Calculated properties

[DFT-r2SCAN] Sr2ZnAsBi (No. 2): lattice parameter a = 4.540 Å, unit-cell parameter b = 7.743 Å, lattice parameter c = 9.559 Å